compound; symmetry; case; functional; calculated energy band gap [eV]
Al₅As₂Sb₃; R3m; -; TPSS; 0.70
Cr₃S₄; -; sheet; RPBE; 0.00
MgSbF₅; P2₁/c; -; HSE06@PBE; 5.54
HgBiO₂; C2/m; -; r²SCAN; 1.35